First-principles data

formula; symmetry; system; method; electronic density of states near the Fermi level (within about 0.4 eV) [states/eV per atom]
Co2ZrSi2; #69; neutral point defect V_Zr, -1% biaxial epitaxial strain on (110) (ordered-phase indexing), 25-atom simulation cell; DFT (PBE); 0.566
KLiTi4O8; F-43m; neutral O vacancy (3-fold site), 28-atom cell; DFT (PBE); 0.514
HfTiS2Se2; #10; neutral point defect Ti_i, cell size N_atoms = 24; DFT (LDA); 0.449
Hf3S2Se2Te2; -; point defect Bi_Te in a sheet, site fraction 1/6; DFT (PBEsol); 0.234
Si2CGe; #115; point defect P_C, site fraction 1/8; GFN1-xTB (tight binding); 0.078
TaTi3Si4; Pmmm; neutral Ti-on-Ta antisite, 32-atom cell; LAK; 0.525
Ba2CuO2Te; #123; point defect Bi_Cu, site fraction 1/4; DFT (PBE); 0.133
Ti3Co4Al5; #6; -; optB88-vdW; 0.756